DFT results

According to HSE, phosphorus substituting for silicon (site 2 of 2) in Ti₅Pt₅Ge₃Si₂ (space group Cm) (1 out of 6) (remark: doubtful) has a net spin moment of the cell of 1 μB and a largest spin moment on one atom of 0.184 μB.
At the TM level, a neutral copper antisite on the lutetium site in LaLuCu₂O₂Se₂ (space group P4mm) (32-site supercell) (remark: doubtful: the moment doesn't fit the electron count, so bands are partly filled on this k-mesh) shows a net spin moment of the cell of 1.012 μB and a largest spin moment on one atom of 0.583 μB.
At the DFT-LDA level, arsenic substituting for tellurium in WMo₂S₅Te (space group P3m1) (1 out of 7) (remark: doubtful) shows a net spin moment of the cell of 0.276 μB and a largest spin moment on one atom of 0.018 μB.
At the HSE12 level, iron substituting for iridium in Sr₃CoIrO₆ (space group R3̄c) (1 out of 4) shows a net spin moment of the cell of 17 μB and a largest spin moment on one atom of 3.112 μB.
According to GGA-PBEsol, vanadium substituting for zinc in Cd₂HgZnTe₄ (space group Amm2) (1 out of 4) (remark: doubtful: the moment doesn't fit the electron count, so bands are partly filled on this k-mesh) has a net spin moment of the cell of 2.75 μB and a largest spin moment on one atom of 2.392 μB.
At the HSEsol level, a neutral missing aluminum atom (14-fold site) in LuFe₄Al₈ (space group I4/mmm) (26-site supercell) (remark: doubtful) shows a net spin moment of the cell of 18.73 μB.
According to r2SCAN+D3(BJ), phosphorus substituting for oxygen in magnesium metagermanate ilmenite (1 out of 24) has a net spin moment of the cell of 1 μB and a largest spin moment on one atom of 0.417 μB.
At the GGA-PBEsol level, tungsten substituting for tantalum in GaTaO₄ (gallium orthotantalate) (space group I4₁md) (1 out of 8) shows a net spin moment of the cell of 1 μB.